Calculated properties

Q: What does TPSS give for monoclinic In5GaAl4P10 in Pm (remark: doubtful: it includes the strain energy of another functional's geometry)?
A: The energy of mixing from Ga3Al2P5 and In3Al2P5 in the Cm structure is 4.492 meV/atom.